Simulation summary

When SnSbTe [P-3m1] is calculated with PBEsol, the magnetic moment is 0.00 μB/atom.

When rutile manganese(II) fluoride [P42/mnm] is calculated with r²SCAN+U (remark: without scattering by spins), the largest eigenvalue of κ_lat (r2SCAN+U, phonon BTE, T = 300 K) is 9.17 W/m·K, the orientation-averaged κph at 300 K with all elements monoisotopic (Boltzmann transport, r2SCAN with a Hubbard U correction) is 7.27 W/m·K, the lattice thermal conductivity along the a axis at 300 K from the Boltzmann transport equation with r2SCAN+U is 6.32 W/m·K, the lattice thermal conductivity along the b axis at 300 K (BTE, r2SCAN+U) is 6.32 W/m·K and the κph ∥ c (300 K, BTE, r2SCAN with Hubbard U) is 9.17 W/m·K. Experiment gives it a thermal conductivity of 7.7 W/(m K) (single crystal, along a, 300 K).

We ran r2SCAN on Cu3TaPdTe4 [Cm] and found that its magnetic moment is 0.00 μB/atom.

We ran a calculation of effective masses (r²SCAN on HSE06's structure, without spin-orbit coupling) on KCuO [Cmcm] and found that its ⟨mh*⟩ is 1.017 m_e, its conduction-band density of states effective mass is 2.788 m_e, its minimum directional electron effective mass is 0.905 m_e, its effective electron mass mn* in the direction of largest mass is 2.904 m_e, its energy separation to the next conduction band at the CBM is 1.09 eV and its DOS effective mass md* for holes is 9.64 m_e.

We ran PBEsol on Os2Be [I4/mmm] and found that its minimum plasma frequency over all directions is 4.75 eV, its max. eigenvalue of the ωp tensor is 7.07 eV, its r.m.s. velocity on the Fermi surface is 5.58 10⁵ m/s, its resistivity × mean free path (ρλ) is 7.7 10⁻¹⁶ Ω m², its ρ0λ along the optimal transport axis is 6.4 10⁻¹⁶ Ω m² and its ρλ figure of merit along the least favorable axis is 12.8 10⁻¹⁶ Ω m².

We ran r2SCAN on Hf2CuSb3 [P-4m2] and found that its lowest principal resistivity ρ_min at 300 K (phonon scattering only) is 33.07 μΩ cm.

When ZnZrN2 [R-3m] is calculated with r²SCAN+D4, the calculated VBM–CBM gap is 1.76 eV.

We ran r²SCAN+rVV10 on CuI7 [Cm] and found that its crystallographic density Dx is 5.21 g/cc and its cohesive energy (E_coh) is 1.79 eV atom⁻¹.

When YPaPoO6 [C2/m] is calculated with r2SCAN, the magnetic moment is 0.00 μB/atom.

We ran PBEsol, at 300 K with vibrations on Mg2Zn2Mo5N9 [R3m] and found that its V(300 K) from PBEsol including phonons is 10.06 Å³/atom.

When Ga2AlO2 [P-3m1] is calculated with r²SCAN+rVV10, the V/N is 12.1 Å³/atom.

We ran r2SCAN on RbCu4Se3 [P4/mmm] and found that its ΔHf is -0.45 eV atom⁻¹.

When BiScO3 (bismuth scandate) [C2/c] is calculated with HSE06 (remark: without LO-TO splitting), the highest optical phonon frequency at Γ is 668 cm^-1.

We ran r2SCAN on YPd2Si [Pnma] and found that its ΔHf is -1.00 eV atom⁻¹.

When Ti3Te [Pm-3m] is calculated with r2SCAN, the maximum local magnetic moment is 0.46 μB, the μ_0M_s is 0.00 T, the absolute spin polarisation at the Fermi level is 0.0 % and the energy gain of the FM state over the most stable alternative spin configuration is -4 meV per magnetic atom.

We ran r2SCAN on Pb2GaNbO6 [R3m] and found that its V/N is 12.8 Å³/atom.

When Li2As [Fm-3m] is calculated with PBEsol, the calculated VBM–CBM gap is 0.00 eV.

We ran r2SCAN on SrCa2(O2)3 [I4/mmm] and found that its V/N is 12.7 Å³/atom.

We ran r²SCAN+rVV10 on ordered Rb0.5Li0.5Cl [Cmcm] and found that its crystallographic density Dx is 2.80 g/cc, its decomposition energy (negative if stable) is 0 meV atom⁻¹ and its cohesive energy (E_coh) is 3.47 eV atom⁻¹.

When Y3GeC [Pm-3m] is calculated with r²SCAN+rVV10, the ΔHf is -0.68 eV atom⁻¹.

When Cs2Cd(SeO3)2 [R-3m] is calculated with r²SCAN with independent particles and HSE06's gap, the ε∞ (IPA) is 3.23, the constringence is 40.4, the polarization anisotropy of the absorption onset is 0.19 eV, the maximum theoretical power conversion efficiency (PCE) of a solar absorber layer 500 nm thick is 0.0 % and the α at λ = 589 nm is 0.00 per μm.

We ran r²SCAN+rVV10, harmonic on CsCuMgTe2 [I-4m2] (element: Cu) and found that its RMS displacement of Cu along one axis at 298 K (r2SCAN) is 0.168 Å.

When AgGaGeSe4 [I-4] is calculated with r2SCAN, the V/N is 25.5 Å³/atom.

We ran r2SCAN on LiBeF3 (lithium trifluoroberyllate) [R-3] and found that its high-frequency dielectric constant is 1.69.